Q: What does HSE06 give for rock-salt CsH?
A: The calculated smallest direct gap is 2.800 eV.
Measurements on CsH (Fm-3m) find a band gap of 4.4 eV (at zero pressure).